Simulation summary

* CrRhBr6 in C2: r2SCAN+U+rVV10 shifted to the HSE06 gap onset of direct absorption at 1 per μm 2.85 eV, theoretical onset above band gap 0.17 eV, onset of direct absorption at 10 per μm 3.10 eV, direct absorption at 589 nm 0.00 per μm, efficiency of an ideal solar cell 0.5 μm thick by direct absorption 6.1 %
* Cd5MnBr12 in C2/m, monoclinic: r2SCAN+U+rVV10 shifted to the HSE06 gap onset of direct absorption at 1 per μm 4.36 eV, theoretical onset above band gap 0.52 eV, onset of direct absorption at 10 per μm 4.97 eV, direct absorption at 589 nm 0.00 per μm, efficiency of an ideal solar cell 0.5 μm thick by direct absorption 0.0 %
* CaSO3 in P21/m, monoclinic: r2SCAN shifted to the HSE06 gap onset of direct absorption at 1 per μm 5.86 eV, theoretical onset above band gap 0.05 eV, onset of direct absorption at 10 per μm 6.31 eV, direct absorption at 589 nm 0.00 per μm, efficiency of an ideal solar cell 0.5 μm thick by direct absorption 0.0 %
* flinkite (Mn3(AsO4)(OH)4): r2SCAN+U shifted to the HSE06 gap onset of direct absorption at 1 per μm 3.02 eV, theoretical onset above band gap 0.04 eV, onset of direct absorption at 10 per μm 3.39 eV, direct absorption at 589 nm 0.00 per μm, efficiency of an ideal solar cell 0.5 μm thick by direct absorption 3.5 %
* C9H16BNS in Cc, monoclinic: r2SCAN+rVV10 shifted to the HSE06 gap onset of direct absorption at 1 per μm 4.30 eV, theoretical onset above band gap 0.04 eV, onset of direct absorption at 10 per μm 4.45 eV, direct absorption at 589 nm 0.00 per μm, efficiency of an ideal solar cell 0.5 μm thick by direct absorption 0.0 %
* C7H9N2O4P in P-1, triclinic: r2SCAN+rVV10 shifted to the HSE06 gap onset of direct absorption at 1 per μm 4.68 eV, theoretical onset above band gap 0.04 eV, onset of direct absorption at 10 per μm 4.70 eV, direct absorption at 589 nm 0.00 per μm, efficiency of an ideal solar cell 0.5 μm thick by direct absorption 0.0 %
* Ni2CoO2(BO3) ludwigite: r2SCAN+U shifted to the HSE06 gap onset of direct absorption at 1 per μm 3.36 eV, theoretical onset above band gap 0.22 eV, onset of direct absorption at 10 per μm 3.78 eV, direct absorption at 589 nm 0.00 per μm, efficiency of an ideal solar cell 0.5 μm thick by direct absorption 1.8 %
* C14H15N3S in P-1: r2SCAN+rVV10 shifted to the HSE06 gap onset of direct absorption at 1 per μm 3.63 eV, theoretical onset above band gap 0.08 eV, onset of direct absorption at 10 per μm 3.81 eV, direct absorption at 589 nm 0.00 per μm, efficiency of an ideal solar cell 0.5 μm thick by direct absorption 0.8 %